DFT results

When La2Cu4AgAl3 [P-4m2] is calculated with r2SCAN, the ε_2^inter(0.5 eV) is 92, the ε_2^inter(0.75 eV) is 49, the ε_2^inter(1 eV) is 33, the ε_2^inter(1.25 eV) is 27, the ε_2^inter(1.5 eV) is 17 and the ε_2^inter(2 eV) is 13.
We ran r2SCAN on MgNi6Zr5 [Immm, No. 71] and found that its ε_2^inter(0.5 eV) is 102, its ε_2^inter(0.75 eV) is 57, its ε_2^inter(1 eV) is 33, its ε_2^inter(1.25 eV) is 22, its ε_2^inter(1.5 eV) is 16 and its ε_2^inter(2 eV) is 14.
When CrMn6N2Sn [P4/mmm, No. 123] is calculated with r2SCAN, the ε_2^inter(3 eV) is 12 and the ε_2^inter(5 eV) is 8.7.
We ran r2SCAN on Ge3SnSr3 [Cmcm, No. 63] and found that its ε_2^inter(3 eV) is 14 and its ε_2^inter(5 eV) is 6.3.
We ran r2SCAN on Rh2Si [Fm-3m, No. 225] and found that its ε_2^inter(3 eV) is 5.4 and its ε_2^inter(5 eV) is 9.0.
We ran r2SCAN on Sc2CoRh [P4/mmm] and found that its ε_2^inter(3 eV) is 14 and its ε_2^inter(5 eV) is 13.
When Mg2Au6Al [P42/mnm] is calculated with r2SCAN, the ε_2^inter(0.5 eV) is 146, the ε_2^inter(0.75 eV) is 87, the ε_2^inter(1 eV) is 65, the ε_2^inter(1.25 eV) is 42, the ε_2^inter(1.5 eV) is 28 and the ε_2^inter(2 eV) is 12.
We ran r2SCAN on ZnZr3 [Pm-3n, No. 223] and found that its ε_2^inter(3 eV) is 11 and its ε_2^inter(5 eV) is 6.1.
When La2ScIn [P4/mmm] is calculated with r2SCAN, the ε_2^inter(3 eV) is 10 and the ε_2^inter(5 eV) is 5.5.
When CaY2ZrAs4 [P2/m] is calculated with r2SCAN, the ε_2^inter(0.5 eV) is 6.7, the ε_2^inter(0.75 eV) is 2.4, the ε_2^inter(1 eV) is 9.8, the ε_2^inter(1.25 eV) is 15, the ε_2^inter(1.5 eV) is 13 and the ε_2^inter(2 eV) is 12.
We ran r2SCAN on NiAu6Zn12 [R-3m] and found that its ε_2^inter(3 eV) is 10 and its ε_2^inter(5 eV) is 4.1.
When Y6GeTe2Se3 [C2/m] is calculated with r²SCAN+rVV10, the ε_2^inter(0.5 eV) is 56, the ε_2^inter(0.75 eV) is 28, the ε_2^inter(1 eV) is 11, the ε_2^inter(1.25 eV) is 5.7, the ε_2^inter(1.5 eV) is 3.8 and the ε_2^inter(2 eV) is 4.7.